Formula  Space group  Case  Theory  Remark  E_vac − E_F [eV]
MnFe2Al3  -  (101)-oriented slab, ~8 Å thick ({310} of the parent cubic lattice), outermost Al replaced by Cd  HSE  doubtful  4.05
ZrSeTe  -  2D sheet  GGA-PBEsol  -  4.96
CeCoSb2  P4/nmm  (100) surface, 4.3 Å film  r²SCAN  doubtful  4.13
LaYIrGa  #38  (010) surface, slab thickness = 10.4 Å  r2SCAN+SOC  -  2.95
Zr2InN  R-3m  (11-20) surface, 8.1 Å film  r²SCAN  -  3.39
LaNi9In2  #127  (100) surface, slab thickness = 4.1 Å  r²SCAN  -  4.61
Ti4VGe3  I4/mcm  (101) surface, 11.1 Å film  HSE  -  3.81
Au3Sb2  -  (0001)-oriented slab, ≈8 Å thick, Au → Cu substitution at the outermost Au sites  v2-sregTM  -  3.98
Mg5Bi  -  (10-10)-oriented slab, t_film ≈ 8 Å, surface ∥ parent {11-20}_hex  LDA  -  3.58
Fe2CoNi3  #65  (010) surface, slab thickness = 5.2 Å  r2SCAN+rVV10  -  4.75
Sc3P  #62  (010) surface, slab thickness = 4.1 Å  LDA  -  3.10
YScAgCu  P4mm  (110) surface, 4.8 Å film  HSEsol  -  3.41
MoPt5  Cmmm  (010) surface, 5.9 Å film  r²SCAN  -  5.20
CrP2  #12  (100) surface, slab thickness = 10.6 Å  GGA-PBEsol  -  4.65
PdAu3In3Sn3  #156  (11-20) surface, slab thickness = 4.4 Å  HSE  doubtful  4.17
Zr5VRu4  #123  (110) surface, slab thickness = 4.6 Å  HISS  not the ground state; doubtful  3.80